DFT results

gas-phase ion-pair formation e⁻ + InMe(iBu) → In(iBu)⁺ + CH3⁻ + e⁻
functional: B2GP-PLYP-D3(BJ)//ωB97X-D3(BJ)
remark: not checked against measurements
thermochemical threshold E_th(0 K): 7.84 eV